| Compound | Symmetry | Case | Theory | Volume per atom [A^3/atom] |
|---|---|---|---|---|
| Sn<sub>2</sub>S<sub>3</sub>Se | Imm2 | -1.2% uniaxial strain along [100] | PET-OMAD-S (machine-learned potential) | 23.5 |
| Co<sub>2</sub>Pt<sub>2</sub>SiGe | Pm | - | PET-OMat-S (machine-learned potential) | 13.3 |
| CsLuTi<sub>2</sub>O<sub>6</sub> | Amm2 | at 4.5 GPa | SevenNet-l3i5 (machine-learned potential) | 12.5 |
| LuGaO<sub>3</sub> | C2/m | - | SevenNet-l3i5 (machine-learned potential) | 12.3 |
| TaRuC2 | P-6 | - | WC | 11.1 |
| Ag<sub>4</sub>Bi | Ccce | at 0.5 GPa | PET-MAD-S 1.6 (machine-learned potential) | 21.3 |
| YScN<sub>2</sub> | Fd-3m | - | PET-OMat-S (machine-learned potential) | 13.1 |
| SrCaCu2O4 | I4/mmm | +0.5% biaxial strain in the (001) plane | CHGNet 0.3.0 (machine-learned potential) | 12.9 |
| CaCuOS | Pmmm | at 1.5 GPa | CHGNet 0.3.0 (machine-learned potential) | 16.0 |
| LuYAl2O6 | P4/mmm | at 4 GPa | r2SCAN | 9.6 |
| Zn<sub>3</sub>SeTe<sub>2</sub> | P3m1 | - | PBE+D3(BJ) | 26.3 |
| CsBa2AsBr2 | P-6m2 | +1.5% biaxial strain in the (0001) plane | r2SCAN | 42.3 |